First-principles data

## SiO2(101) (α-cristobalite, 4.9 single silanols/nm²), band of the antisymmetric Si-C stretch of CH3 bonded to Si (mixed with the motion of the slab's own bonds; rock of CH3 bonded to Si; 2 modes per cell) at the reacting site before the step O-SiMe3* + HfCl4 → O-HfCl3* + SiMe3Cl (earlier: SiMe3(NMe2) binds at O-H and loses NMe2 as HNMe2), supercell cross-section 1.6 nm²
rev-vdW-DF2 results
remark: such values missed their lab check in r2SCAN+rVV10; less sure, as it couples to atoms that were held
mean harmonic wavenumber weighted by IR intensity: 671 1/cm